Task: estimate the DFT (r2SCAN) result for Bi3Co on amorphous HfO2 (remark: a learned potential made the glass; this method failed a lab check: effective work function on HfO₂).
Answer: WF_eff 4.385 eV

Q: What does DFT (r2SCAN) give for the Pd3Co/SiO2 interface (remark: a learned potential made the glass)?
A: The WF_eff is 4.634 eV, the separated-electrode WF is 4.853 eV and the W_sep (unrelaxed) is 0.348 J/m2.

Q: What does DFT (r2SCAN) give for the BeTa/HfO2 interface (remark: a learned potential made the glass; this method failed a lab check: effective work function on HfO₂)?
A: The WF_eff is 3.683 eV.

Q: What does DFT (r2SCAN) give for the V3Si/ZrO2 interface (remark: a learned potential made the glass; this method failed a lab check: effective work function on HfO₂)?
A: The WF_eff is 3.973 eV.

Q: What does DFT (r2SCAN) give for the largely disordered CaCu/HfO2 interface, interfacial oxygen 2 nm⁻² (remark: a learned potential made the glass; this method failed its lab check)?
A: The WF_eff is 3.373 eV.

Task: estimate the DFT (r2SCAN) result for the Cr3Zr/Al2O3 interface (remark: a learned potential made the glass; this method failed a lab check: effective work function on HfO₂).
Answer: WF_eff 3.721 eV

Task: estimate the DFT (r2SCAN) result for the crystalline MoTa/ZrO2 interface (remark: a learned potential made the glass; this method failed its lab check).
Answer: WF_eff 3.789 eV

Task: estimate the DFT (r2SCAN) result for the Rh3Nb/HfSiO4 interface (remark: a learned potential made the glass; this method failed a lab check: effective work function on HfO₂).
Answer: WF_eff 4.525 eV

Task: estimate the DFT (r2SCAN) result for Ru3Mg on amorphous Al2O3 (remark: a learned potential made the glass; this method failed a lab check: effective work function on HfO₂).
Answer: WF_eff 3.614 eV

Task: estimate the DFT (r2SCAN) result for the Sn3Ta/SiO2 interface (remark: a learned potential made the glass).
Answer: WF_eff 4.349 eV, separated-electrode WF 4.322 eV and W_sep (unrelaxed) 0.066 J/m2

Task: estimate the DFT (r2SCAN) result for the crystalline Mo3WN4/ZrO2 interface, interfacial oxygen 2 nm⁻² (remark: a learned potential made the glass; this method failed its lab check).
Answer: WF_eff 4.341 eV

Task: estimate the DFT (r2SCAN) result for the Al3Lu/SiO2 interface (remark: a learned potential made the glass).
Answer: WF_eff 3.738 eV and separated-electrode WF 3.469 eV

Task: estimate the DFT (r2SCAN) result for the Nb/ZrO2 interface (remark: a learned potential made the glass; this method failed a lab check: effective work function on HfO₂).
Answer: WF_eff 3.892 eV

Q: What does DFT (r2SCAN) give for the crystalline ScZrC2/Al2O3 interface (remark: a learned potential made the glass; this method failed its lab check)?
A: The WF_eff is 3.437 eV.

Q: What does DFT (r2SCAN) give for the Tl3Ir/HfO2 interface (remark: a learned potential made the glass; this method failed a lab check: effective work function on HfO₂)?
A: The WF_eff is 3.856 eV.

Q: What does DFT (r2SCAN) give for the crystalline HfN/ZrO2 interface, interfacial oxygen 7 nm⁻² (remark: a learned potential made the glass; this method failed its lab check)?
A: The WF_eff is 3.978 eV.

Task: estimate the DFT (r2SCAN) result for the crystalline V3NbC4/Al2O3 interface, interfacial oxygen 2 nm⁻² (remark: a learned potential made the glass; this method failed its lab check).
Answer: WF_eff 5.182 eV

Task: estimate the DFT (r2SCAN) result for the largely disordered BaPt/ZrO2 interface, interfacial oxygen 7 nm⁻² (remark: a learned potential made the glass; this method failed its lab check).
Answer: WF_eff 3.873 eV

Q: What does DFT (r2SCAN) give for the Be3Co/HfO2 interface (remark: a learned potential made the glass; this method failed a lab check: effective work function on HfO₂)?
A: The WF_eff is 3.569 eV.

Task: estimate the DFT (r2SCAN) result for the largely disordered Al/ZrO2 interface, interfacial oxygen 4.5 nm⁻² (remark: a learned potential made the glass; this method failed its lab check).
Answer: WF_eff 3.542 eV

Task: estimate the DFT (r2SCAN) result for crystalline Tc3Nb on amorphous HfO2 with 2 O/nm² between them (remark: a learned potential made the glass; this method failed its lab check).
Answer: WF_eff 4.225 eV

Task: estimate the DFT (r2SCAN) result for Hf3V on amorphous ZrO2 (remark: a learned potential made the glass; this method failed a lab check: effective work function on HfO₂).
Answer: WF_eff 3.736 eV

Q: What does DFT (r2SCAN) give for crystalline NiRe on amorphous Al2O3 with 4.5 O/nm² between them (remark: a learned potential made the glass; this method failed its lab check)?
A: The WF_eff is 5.305 eV.

Task: estimate the DFT (r2SCAN) result for the largely disordered TaY/Al2O3 interface, interfacial oxygen 2 nm⁻² (remark: a learned potential made the glass; this method failed its lab check).
Answer: WF_eff 3.133 eV

Q: What does DFT (r2SCAN) give for the crystalline W3Zr/HfO2 interface, interfacial oxygen 2 nm⁻² (remark: a learned potential made the glass; this method failed its lab check)?
A: The WF_eff is 4.033 eV.

Task: estimate the DFT (r2SCAN) result for the crystalline Ta3NbC4/ZrO2 interface, interfacial oxygen 2 nm⁻² (remark: a learned potential made the glass; this method failed its lab check).
Answer: WF_eff 4.352 eV

Task: estimate the DFT (r2SCAN) result for the crystalline TiN/HfO2 interface, interfacial oxygen 7 nm⁻² (remark: a learned potential made the glass; this method failed its lab check).
Answer: WF_eff 5.674 eV

Q: What does DFT (r2SCAN) give for crystalline Re3W on amorphous HfO2 with 4.5 O/nm² between them (remark: a learned potential made the glass; this method failed its lab check)?
A: The WF_eff is 4.511 eV.

Task: estimate the DFT (r2SCAN) result for the W3Ga/SiO2 interface (remark: a learned potential made the glass).
Answer: WF_eff 4.327 eV, separated-electrode WF 4.434 eV and W_sep (unrelaxed) 0.634 J/m2

Q: What does DFT (r2SCAN) give for crystalline Ir on amorphous HfO2 (remark: a learned potential made the glass; this method failed its lab check)?
A: The WF_eff is 5.057 eV.

Task: estimate the DFT (r2SCAN) result for crystalline Mo3NbN4 on amorphous Al2O3 with 2 O/nm² between them (remark: a learned potential made the glass; this method failed its lab check).
Answer: WF_eff 4.139 eV

Q: What does DFT (r2SCAN) give for the crystalline Pt3W/Al2O3 interface, interfacial oxygen 4.5 nm⁻² (remark: a learned potential made the glass; this method failed its lab check)?
A: The WF_eff is 6.090 eV.